Calculated properties

When SnTiSiGeO7 (space group P1) is calculated with MACE-MPA-0 (machine-learned potential), the Voigt–Reuss–Hill shear modulus is 50.23 GPa, the E_Hill is 129.1 GPa, the Hill-averaged Poisson ratio is 0.285, the polycrystalline P-wave velocity is 6.085 km/s, the polycrystalline shear wave velocity is 3.339 km/s and the elastic-constant Debye temperature TD is 474.9 K. When CdHg2Be2Te5 (space group R3m) is calculated with PET-OMAD-S (machine-learned potential), the Voigt–Reuss–Hill shear modulus is 16.47 GPa, the E_Hill is 44.07 GPa, the elastic constant C11 is 62.01 GPa, the elastic constant C12 is 30.99 GPa, the elastic constant C13 is 33.02 GPa and the elastic constant C33 is 97.57 GPa. We ran PET-OMAD-S (machine-learned potential) on ScLi2Sb (space group P4/mmm, no. 123) and found that its Voigt–Reuss–Hill shear modulus is 38.90 GPa, its E_Hill is 89.66 GPa, its elastic constant C11 is 102.9 GPa, its elastic constant C12 is 42.45 GPa, its elastic constant C13 is 17.97 GPa and its elastic constant C33 is 54.07 GPa. We ran PBEsol on La2NbAsO8 (space group I-4m2, no. 119) and found that its Voigt–Reuss–Hill shear modulus is 34.42 GPa, its E_Hill is 93.89 GPa, its Γ-point frequency of the computational cell's topmost phonon branch is 871.7 cm^-1, its alloy formation enthalpy from the I41/amd parent compounds LaNbO4 and LaAsO4 is 0.209 meV per atom, its Hill-averaged Poisson ratio is 0.364 and its polycrystalline P-wave velocity is 5.612 km/s. We ran PET-OMAD-S (machine-learned potential) on Ga2PAs (space group P21/m) and found that its Voigt–Reuss–Hill shear modulus is 36.53 GPa, its E_Hill is 92.36 GPa, its Hill-averaged Poisson ratio is 0.264, its theoretical Vickers hardness (Hv, empirical model) is 5.515 GPa, its polycrystalline P-wave velocity is 4.912 km/s and its polycrystalline shear wave velocity is 2.780 km/s. When MgZn2WAs4 (space group I-42m, no. 121) is calculated with PET-OMat-S (machine-learned potential), the Voigt–Reuss–Hill shear modulus is 16.62 GPa, the E_Hill is 45.31 GPa, the elastic constant C11 is 72.79 GPa, the elastic constant C12 is 44.36 GPa, the elastic constant C13 is 46.65 GPa and the elastic constant C33 is 74.19 GPa. When Ga2AlB2Sb5 (space group Cm, no. 8) is calculated with PBEsol, the Voigt–Reuss–Hill shear modulus is 41.73 GPa, the E_Hill is 103.2 GPa, the Hill-averaged Poisson ratio is 0.237, the theoretical Vickers hardness (Hv, empirical model) is 6.301 GPa, the polycrystalline P-wave velocity is 4.674 km/s and the polycrystalline shear wave velocity is 2.745 km/s. When Ti2Nb2Ru (space group R-3m, no. 166) is calculated with PET-OMat-S (machine-learned potential), the Voigt–Reuss–Hill shear modulus is 45.99 GPa, the E_Hill is 125.7 GPa, the elastic constant C11 is 209.4 GPa, the elastic constant C12 is 121.3 GPa, the elastic constant C13 is 134.5 GPa and the elastic constant C33 is 218.1 GPa. When ordered BeZnSe0.5S1.5 (space group Cm, no. 8) is calculated with PET-MAD-S 1.6+D3(BJ) (machine-learned potential), the Voigt–Reuss–Hill shear modulus is 47.31 GPa, the E_Hill is 119.2 GPa, the Γ-point frequency of the computational cell's topmost phonon branch is 587.5 cm^-1, the alloy formation enthalpy from the Cm parent compounds BeZnSe2 and BeZnS2 is 4.899 meV per atom, the Hill-averaged Poisson ratio is 0.260 and the polycrystalline P-wave velocity is 6.126 km/s. We ran PET-OMat-S+D3(BJ) (machine-learned potential) on AsCl2Br (space group P1, no. 1) and found that its Voigt–Reuss–Hill shear modulus is 3.44 GPa, its E_Hill is 8.76 GPa and its Hill-averaged Poisson ratio is 0.273. When ordered Cd0.75Hg0.25Se0.25Te0.75 (space group R3m, no. 160) is calculated with LDA, the Voigt–Reuss–Hill shear modulus is 15.01 GPa, the E_Hill is 40.71 GPa, the elastic constant C11 is 71.87 GPa, the elastic constant C12 is 37.39 GPa, the elastic constant C13 is 32.86 GPa and the elastic constant C33 is 75.27 GPa. When ordered TiGa0.5Al1.5 (space group R-3m, no. 166) is calculated with PET-MAD-S 1.6 (machine-learned potential), the Voigt–Reuss–Hill shear modulus is 91.02 GPa, the E_Hill is 212.9 GPa, the elastic constant C11 is 231.9 GPa, the elastic constant C12 is 44.76 GPa, the elastic constant C13 is 46.12 GPa and the elastic constant C33 is 228.4 GPa. We ran HSE06 on Al2Ga3N3O3 (space group Pmm2, no. 25) and found that its Voigt–Reuss–Hill shear modulus is 57.68 GPa, its E_Hill is 150.2 GPa, its Γ-point frequency of the computational cell's topmost phonon branch is 899.8 cm^-1, its alloy formation enthalpy from the Pmm2 parent compounds Al5N3O3 and Ga5N3O3 is 23.43 meV per atom, its Hill-averaged Poisson ratio is 0.302 and its polycrystalline P-wave velocity is 6.756 km/s. When TaAs2 (space group C2/m, no. 12) is calculated with r²SCAN, the Voigt–Reuss–Hill shear modulus is 104.5 GPa, the E_Hill is 252.4 GPa, the Hill-averaged Poisson ratio is 0.208, the polycrystalline P-wave velocity is 5.290 km/s, the polycrystalline shear wave velocity is 3.213 km/s and the elastic-constant Debye temperature TD is 402.6 K. We ran PET-OMAD-S (machine-learned potential) on RbRhSe2 (space group R3m, no. 160) and found that its Voigt–Reuss–Hill shear modulus is 28.36 GPa, its E_Hill is 73.14 GPa, its elastic constant C11 is 106.7 GPa, its elastic constant C12 is 43.60 GPa, its elastic constant C13 is 36.13 GPa and its elastic constant C33 is 82.49 GPa. We ran MACE-MPA-0 (machine-learned potential) on CsAuCuTe2 (space group Cmme) and found that its Voigt–Reuss–Hill shear modulus is 7.08 GPa, its E_Hill is 18.20 GPa, its Hill-averaged Poisson ratio is 0.285, its polycrystalline P-wave velocity is 1.963 km/s, its polycrystalline shear wave velocity is 1.076 km/s and its elastic-constant Debye temperature TD is 108.9 K. When Ag5Cu3 (space group P4/mmm, no. 123) is calculated with EAM (force field), the Voigt–Reuss–Hill shear modulus is 29.71 GPa, the E_Hill is 82.09 GPa, the elastic constant C11 is 152.3 GPa, the elastic constant C12 is 81.91 GPa, the elastic constant C13 is 111.5 GPa and the elastic constant C33 is 126.7 GPa. When GaAlB2N4 (space group Pm) is calculated with SevenNet-0 (machine-learned potential), the Voigt–Reuss–Hill shear modulus is 138.1 GPa, the E_Hill is 351.4 GPa, the Hill-averaged Poisson ratio is 0.272, the theoretical Vickers hardness (Hv, empirical model) is 20.86 GPa, the polycrystalline P-wave velocity is 10.11 km/s and the polycrystalline shear wave velocity is 5.658 km/s. When NaBiF4 (space group I4_1/amd, no. 141) is calculated with SevenNet-l3i5 (machine-learned potential), the Voigt–Reuss–Hill shear modulus is 24.81 GPa, the E_Hill is 65.23 GPa, the elastic constant C11 is 100.8 GPa, the elastic constant C12 is 28.27 GPa, the elastic constant C13 is 35.71 GPa and the elastic constant C33 is 132.6 GPa. When Co2Ag3 (space group R-3m, no. 166) is calculated with EAM (force field), the Voigt–Reuss–Hill shear modulus is 49.20 GPa, the E_Hill is 132.4 GPa, the elastic constant C11 is 224.2 GPa, the elastic constant C12 is 109.2 GPa, the elastic constant C13 is 95.46 GPa and the elastic constant C33 is 234.4 GPa. We ran PET-OMat-S (machine-learned potential) on Ca2Rh3Cd (space group R-3m, no. 166) and found that its Voigt–Reuss–Hill shear modulus is 38.70 GPa, its E_Hill is 102.4 GPa, its elastic constant C11 is 156.3 GPa, its elastic constant C12 is 76.18 GPa, its elastic constant C13 is 60.98 GPa and its elastic constant C33 is 162.1 GPa. When PtAg8 (space group I4/mmm, no. 139) is calculated with EAM (force field), the Voigt–Reuss–Hill shear modulus is 34.70 GPa, the E_Hill is 93.68 GPa, the elastic constant C11 is 156.2 GPa, the elastic constant C12 is 57.63 GPa, the elastic constant C13 is 93.61 GPa and the elastic constant C33 is 135.6 GPa. We ran MACE-MPA-0 (machine-learned potential) on BaLaZnIn3 (space group P3m1, no. 156) and found that its Voigt–Reuss–Hill shear modulus is 19.20 GPa, its E_Hill is 47.35 GPa, its Γ-point frequency of the computational cell's topmost phonon branch is 152.2 cm^-1, its Hill-averaged Poisson ratio is 0.233, its polycrystalline P-wave velocity is 2.971 km/s and its polycrystalline shear wave velocity is 1.753 km/s. When Sr2CdPSb (space group Cmc21) is calculated with PET-OMat-S (machine-learned potential), the Voigt–Reuss–Hill shear modulus is 11.30 GPa, the E_Hill is 30.40 GPa, the Hill-averaged Poisson ratio is 0.345, the polycrystalline P-wave velocity is 3.179 km/s, the polycrystalline shear wave velocity is 1.545 km/s and the elastic-constant Debye temperature TD is 164.7 K.